Calculated properties

rutile GeO2, clean (110) surface, ordered monolayer of the amine C6H7N (R-NH2 → RNH2*, R = phenyl), 2.8 molecules per nm², 1 per cell / rev-vdW-DF2 (remark: this kind of calculation missed its lab check; sensitive to the slab's thickness; such tilts were far too large) / θ_tilt of the chains (vs surface normal) 55 deg
bare Ag(111), ordered monolayer of the phosphonic acid C4H11O3P (R-PO(OH)2 → RPO3* + H2, R = butyl), 4.63 molecules per nm², 1 per cell / rev-vdW-DF2 (remark: this kind of calculation missed its lab check; such tilts were far too large) / θ_tilt of the chains (vs surface normal) 43 deg
bare Al(111) surface, ordered monolayer of the amine C4H11N (R-NH2 → RNH2*, R = butyl), 4.84 molecules per nm², 1 per cell / rev-vdW-DF2 (remark: this kind of calculation missed its lab check; such tilts were far too large) / θ_tilt of the chains (vs surface normal) 34 deg
bare Au(111) surface, ordered monolayer of the phosphonic acid C11H26NO3P (R-PO(OH)2 → RPO3H* + ½ H2, R = 11-aminoundecyl), 3.43 molecules per nm², 1 per cell / rev-vdW-DF2 (remark: this kind of calculation missed its lab check; such tilts were far too large; without the herringbone reconstruction) / θ_tilt of the chains (vs surface normal) 53 deg